* gas-phase dissociative ionization e⁻ + AlCl3(NHMe2) → AlCl3⁺ + HNMe2 + 2 e⁻: CCSD(T)//ωB97X-D3(BJ) (remark: not checked against measurements) thermodynamic threshold energy at 0 K 13.43 eV
* F⁻ + MoFCl4⁺ ion-pair channel of gas-phase MoF2Cl4 under electron impact: B2GP-PLYP-D3(BJ)//ωB97X-D3(BJ) (remark: not checked against measurements) thermodynamic threshold energy at 0 K 8.73 eV
* the gas-phase dissociative ionization e⁻ + RuF3(NH2) → RuF2(NH2) + F⁺ + 2 e⁻: B2GP-PLYP-D3(BJ)//ωB97X-D3(BJ) (remark: not checked against measurements; a ground state's spin is unsure) thermodynamic threshold energy at 0 K 20.78 eV
* reaction LaI2(OH)(g) + e⁻ → LaI2(g) + OH⁺(g) + 2e⁻: PBE0-D3(BJ)//ωB97X-D3(BJ) (remark: not checked against measurements) thermodynamic threshold energy at 0 K 18.32 eV
* fragmentation of an isolated B(NH2)3 molecule into B(NH2)2⁻ and NH2 upon electron attachment: ωB97M-V//ωB97X-D3(BJ) (remark: not checked against measurements) thermodynamic threshold energy at 0 K 5.37 eV
* gas-phase dissociative ionization e⁻ + SeMe(CF3) → Se(CF3)⁺ + CH3 + 2 e⁻: B2GP-PLYP-D3(BJ)//ωB97X-D3(BJ) (remark: not checked against measurements) thermodynamic threshold energy at 0 K 12.67 eV
* reaction FeF(g) + e⁻ → Fe⁺(g) + F⁻(g) + e⁻: B2GP-PLYP-D3(BJ)//ωB97X-D3(BJ) (remark: not checked against measurements; a ground state's spin is unsure) thermodynamic threshold energy at 0 K 9.04 eV
* fragmentation of an isolated SnCl2(NH2)2 molecule into SnCl2(NH2)⁻ and NH2 upon electron attachment: r²SCAN-D4//ωB97X-D3(BJ) (remark: not checked against measurements) thermodynamic threshold energy at 0 K -0.50 eV